DFT results

Within GW (G0W0@PBE), Br1 Cl1 Rb2 (space group P4/mmm) ((001) biaxial strain, ε = +1.5%) is found to have a calculated smallest direct gap of 6.514 eV.
Within GGA-PBEsol, SnSi3O8 (space group P-4m2) (remark: without LO-TO splitting) is found to have a highest zone-center phonon frequency of 1193 cm-1.